Computed values

Formula	Functional	Distance to the nearest Zn atom (at the step's foot) [Å]	Bader charge (at the step's foot) [e]	Magnitude of its Hirshfeld spin moment (at the step's foot) [μB]
lone In adatom on stepped Zn(0001) at the B step (triangular microfacet)	r²SCAN+rVV10	2.88	0.24	0.00